Simulation summary

Ca8As5Br (space group I-4) by r2SCAN+rVV10 → ΔEf -1.5 eV per atom
SrZn₃Al₂ (space group Cmcm) by r2SCAN → partial DOS of Sr 4d states at EF per eV and Sr atom 0.33, partial DOS of Zn 3d states at EF per eV and Zn atom 0.008, partial DOS of Al 3p states at EF per eV and Al atom 0.19
CsNaLaF5 (space group C2/c) by r2SCAN → average Cs Bader charge 0.92 e, average Na Bader charge 0.91 e, average La Bader charge 2.34 e, average F Bader charge -0.83 e
Y₄GeAs₂Se (space group P2/m) by HSE06 → calculated bandgap 0.0 eV
Hf₂RuPd (space group Fm3̄m), Mössbauer signal from 99Ru nuclei by r2SCAN → Ru isomer shift relative to Ru metal 0.19 mm/s, nuclear quadrupole coupling constant of ruthenium 0.00 mm/s
MoBe12 (space group I4/mmm) by r2SCAN → stiffness matrix element C11 406 GPa, stiffness matrix element C12 -6.7 GPa, stiffness matrix element C13 37.6 GPa, stiffness matrix element C33 348 GPa, stiffness matrix element C44 164 GPa, stiffness matrix element C66 137 GPa
LaBS₃ (space group Pna2₁) by r2SCAN shifted to the HSE06 gap → n (E ∥ a, λ = 589 nm) 2.46, real part of the refractive index for E ∥ b at 589 nm 2.58, index of refraction for c-polarized light (589 nm) 2.56
Y4NS3 (space group Cmmm) by r2SCAN → stiffness matrix element C44 55.6 GPa, stiffness matrix element C55 108 GPa, stiffness matrix element C66 50.4 GPa
Hf₂WMn₃ (space group R3̄m) by r2SCAN → electric field gradient Vzz at Hf 1.54 ×10²¹ V/m², EFG asymmetry parameter η at the Hf site 0.00, absolute value of eQV_zz/h at the hafnium nucleus 126 MHz, highest-frequency Hf NQR line 27.0 MHz, electric field gradient Vzz at W 7.56 ×10²¹ V/m², EFG asymmetry parameter η at the W site 0.00
RaBe₂Si₂O₇ (space group Pmn2₁) by r2SCAN shifted to the HSE06 gap → refractive index in the long-wavelength limit 1.69, optical dielectric constant 2.84, index of refraction n for 589 nm light 1.70, long-wavelength Δn 0.012, birefringence at a wavelength of 589 nm 0.013, Abbe number Vd 80
Ba2AlUS6 (space group Fm-3m) by r2SCAN → CBM effective mass 2.10 m0
Cu₂MgSiTeSe₃ (space group Cm) by r2SCAN → splitting of the top two valence bands 0.04 eV